- Al(110) [Fm-3m]/Gd₂O₃(110) [Ia-3] interface: r²SCAN+rVV10 (remark: this method failed a lab check: work of separation) W_sep 1.67 J m-2
- C(100) [Fd-3m]/HfZrO₄(001) [P2₁] [ferroelectric hafnia (100)] interface: r²SCAN+rVV10 W_sep 2.91 J m-2, shortest interatomic distance across the interface 1.43 Å, interfacial dipole energy 1.44 eV
- BaWO₄(001) with an Ag(111) overlayer: r²SCAN+rVV10 (remark: this method failed a lab check: a work of adhesion's change between two substrates) W_sep 0.490 J m-2, W_adh (upper limit 2 × metal surface energy) 0.494 J m-2, θ_c 127 degrees
- TiS₂(0001) [P-3m1]/CaMg₂As₂(0001) [P-3m1]: r²SCAN+rVV10 with HSE06 band edges VBO (TiS₂ relative to CaMg₂As₂) -0.0992 eV, CBO (TiS₂ relative to CaMg₂As₂) -1.33 eV
- Sc₂O₃(100) [Ia-3]/Al₂O₃(01-12) [R-3c]: r²SCAN+rVV10 with HSE06 band edges VBO (Sc₂O₃ relative to Al₂O₃) 0.839 eV, CBO (Sc₂O₃ relative to Al₂O₃) -1.67 eV
- RbCl(110) [Fm-3m]/ZrS₂(0001) [P-3m1] interface, coincidence cell 2: r²SCAN+rVV10 W_sep 0.217 J m-2, shortest interatomic distance across the interface 3.41 Å, interfacial dipole energy -0.220 eV
- CaCd₂P₂(0001) [P-3m1]/CdS(111)A [F-43m]: r²SCAN+rVV10 with HSE06 band edges VBO (CaCd₂P₂ relative to CdS) 1.50 eV, CBO (CaCd₂P₂ relative to CdS) 1.01 eV
- tetragonal RaCu₂O₂ (#141): r2SCAN meta-GGA misfit strain for the best symmetry-preserving match to Si(001) 7.1 %, minimal coincident interface area (MCIA) with Si(001) at 2% tolerance 133 Å², epitaxial strain on Si(001) (best simple symmetry-preserving lattice match) 7.1 %, epitaxial strain on Si(001) (best simple match) 7.1 %
- Fm-3m NdTe(100) on P63/mmc MoS2(0001): r²SCAN+rVV10 with HSE06 band edges (remark: this method failed a lab check: a barrier's change between two metals on one substrate; 4f levels left out) electron Schottky barrier 0.460 eV, hole Schottky barrier 0.987 eV
- Im-3m Na(110) on Pm-3n W(110): r²SCAN+rVV10 W_sep 1.55 J m-2, shortest interatomic distance across the interface 3.06 Å, contact potential difference Φ(Na) − Φ(W) -1.76 eV
- RbSmO₂(0001) [R-3m]/K₃Bi(0001) [P6₃/mmc]: r²SCAN+rVV10 with HSE06 band edges (remark: 4f levels left out) VBO (RbSmO₂ relative to K₃Bi) -2.97 eV, CBO (RbSmO₂ relative to K₃Bi) 1.74 eV
- NiSi(111) [Pnma] on a NaMgAs(001) [P4/nmm] substrate: r²SCAN+rVV10 with HSE06 band edges (remark: this method failed a lab check: a barrier's change between two metals on one substrate) electron Schottky barrier 0.832 eV, hole Schottky barrier 0.923 eV
- Cd(10-10) [P6₃/mmc] on a LaAsTe(001) [Pnma] substrate: r²SCAN+rVV10 with HSE06 band edges (remark: this method failed a lab check: a barrier's change between two metals on one substrate) electron Schottky barrier 0.0775 eV, hole Schottky barrier 0.378 eV
- InAs–In₀.₈₁₂₅Al₀.₁₈₇₅As heterointerface grown on In₀.₈₁₂₅Al₀.₁₈₇₅As(001): HSE06+SOC CBO (In₀.₈₁₂₅Al₀.₁₈₇₅As relative to InAs) 0.251 eV, VBO (InAs relative to In₀.₈₁₂₅Al₀.₁₈₇₅As) 0.153 eV, calculated energy gap of InAs 0.313 eV, calculated energy gap of In₀.₈₁₂₅Al₀.₁₈₇₅As 0.717 eV
- ScRh₃(100) [Pm-3m]/NdSe₂(100) [P2₁/c] interface: r²SCAN+rVV10 shortest interatomic distance across the interface 2.46 Å, interfacial dipole energy 0.122 eV
- TiTe₂(0001) [P-3m1]/MoO₂(10-1) [P2₁/c] interface: r²SCAN+rVV10 W_sep 0.311 J m-2, shortest interatomic distance across the interface 3.09 Å, contact potential difference Φ(TiTe₂) − Φ(MoO₂) 0.154 eV